C₆H₁₆N₂O₇P₂Zn (space group #2) was studied in r2SCAN+rVV10, where its elastic constant (C24) equals -3.0 GPa, its elastic constant (C25) equals -0.6 GPa, its elastic constant (C26) equals -12.3 GPa, its elastic constant (C34) equals 4.7 GPa, its elastic constant (C35) equals -1.1 GPa and its elastic constant (C36) equals -0.8 GPa. Within r2SCAN meta-GGA, La₄Rh₃Pt (space group #25) is found to have an elastic constant (C44) of 36.6 GPa, an elastic constant (C55) of 15.2 GPa and an elastic constant (C66) of 18.6 GPa.